{"compound": "SiO2: α-quartz with 2 B and 3 O added, in charge state −2, structure b60a63", "method": "r²SCAN", "relative energy (starting structure = 0) [eV]": -2.58}
{"compound": "Si: silicon with 1 C, 1 F and 1 H added, and 2 Si removed, structure bf28ef", "method": "PBEsol", "relative energy (starting structure = 0) [eV]": -0.79}